First-principles data

Q: What does HSE06 hybrid DFT give for FePt2Ni (P4/mmm) (+1% biaxial strain in the (001) plane) (remark: without LO-TO splitting)?
A: The highest zone-center phonon frequency is 242 cm⁻¹.

Task: estimate the DFT-LDA result for Ca3Cd2Sb4 (C2/m) (remark: without LO-TO splitting).
Answer: highest zone-center phonon frequency 199 cm⁻¹

Q: What does r2SCAN meta-GGA give for VGa (Cmcm) (+1.5% biaxial strain in the (001) plane) (remark: without LO-TO splitting)?
A: The highest zone-center phonon frequency is 310 cm⁻¹.

Task: estimate the rev-vdW-DF2 result for GaAlO3 (R3m) (at 0.5 GPa) (remark: without LO-TO splitting).
Answer: highest zone-center phonon frequency 715 cm⁻¹

Task: estimate the DFT (PBEsol) result for ScRhZn4 (F-43m) (+2.4% axial strain along [001] at fixed cross-section) (remark: without LO-TO splitting).
Answer: highest zone-center phonon frequency 335 cm⁻¹

Task: estimate the vdW-DF2 result for VF5 (vanadium pentafluoride) (P4/n) (at 1.5 GPa) (remark: without LO-TO splitting).
Answer: highest zone-center phonon frequency 736 cm⁻¹

Q: What does PET-MAD-S 1.6 (machine-learned potential) give for IrRhZnSn (F-43m) (remark: without LO-TO splitting)?
A: The highest zone-center phonon frequency is 192 cm⁻¹.

Q: What does r2SCAN meta-GGA give for Lu4Ir2AgAuC2 (I4/mmm) (+3.38% shear, axes [100] and [001]) (remark: without LO-TO splitting)?
A: The highest zone-center phonon frequency is 996 cm⁻¹.